Calculated properties

Q: What does RPA@r2SCAN give for VTaCSe2 in P3m1?
A: The E_form is -0.79 eV/atom.

Task: estimate the rev-vdW-DF2 result for NdOBiS2 in P4/nmm.
Answer: average volume per atom 21.8 Å^3/atom

Task: estimate the DFT-r2SCAN result for TiGeO4 in I41/amd.
Answer: average volume per atom 10.5 Å^3/atom

Task: estimate the r2SCAN+rVV10 result for Mo2Ti3Hf2N7 in R3m.
Answer: mean density of states in a window of roughly ±0.4 eV centred on E_F 0.450 states/eV per atom